| Compound | Symmetry | System | Theory | Remark | Energy to exchange two nearby atoms [eV] |
|---|---|---|---|---|---|
| H<sub>2</sub>Li<sub>2</sub>Pt | Immm, orthorhombic | Li_Pt–Pt_Li double antisite, charge: 0 | DFT (r2SCAN) | - | 2.10 |
| fluorite-type Al<sub>2</sub>Pt | Fm-3m, cubic | Al_Pt–Pt_Al double antisite, charge: 0 | DFT (r2SCAN) | - | 3.32 |
| BaSb<sub>2</sub> | P2<sub>1</sub>/m, monoclinic | Ba_Sb–Sb_Ba double antisite, charge: 0 | r2SCAN+rVV10 | ends as another defect, in which an exchanged atom lies far from the site that it was given | 2.24 |
| AgBa<sub>2</sub>Ge<sub>4</sub>Mg<sub>3</sub> | P-4m2, tetragonal | Ag_Ge–Ge_Ag double antisite, charge: 0 | DFT (r2SCAN) | - | -0.38 |
| Cd2SnGeP4 | I-4 | Ge and Sn on each other's sites, charge: 0 | DFT (r2SCAN) | - | 0.09 |
| Ca<sub>3</sub>LiO<sub>6</sub>Os | R-3c, rhombohedral | Ca_Li–Li_Ca double antisite, charge: 0 | DFT (r2SCAN) | - | 1.41 |
| Cu<sub>2</sub>Nb<sub>8</sub>O<sub>21</sub> | C2/m, monoclinic | Cu_Nb–Nb_Cu double antisite, charge: 0 | DFT (r2SCAN) | ends as another defect, in which an exchanged atom lies far from the site that it was given | 2.68 |
| LiZn(CO<sub>3</sub>)(OH) | Pmn2<sub>1</sub>, orthorhombic | Li_Zn–Zn_Li double antisite, charge: 0 | DFT (r2SCAN) | - | 0.65 |
| Nb<sub>5</sub>Si<sub>3</sub> | I4/mcm, tetragonal | Nb_Si–Si_Nb double antisite, charge: 0 | DFT (r2SCAN) | - | 4.31 |
| AgInMg<sub>2</sub>S<sub>4</sub> | I-42m, tetragonal | In_Mg–Mg_In double antisite, charge: 0 | DFT (r2SCAN) | - | 0.35 |
| Y4Al2O9 | P21/c | Al and Y on each other's sites, charge: 0 | DFT (r2SCAN) | - | 2.90 |
| alpha-MnMoO4-type CrO<sub>4</sub>V | - | single Cr ↔ V site swap, charge: 0 | r2SCAN+U | - | 1.54 |